Computed values

SnSi2CGe2 (010) (space group Cm) (7.4 Å thick) was studied in DFT-PBE, where its electron affinity (EA) equals 4.28 eV.

Within DFT-PBE, Co2NiSi6 (space group I4/mmm) is found to have a D(EF) of 0.235 states/eV per atom.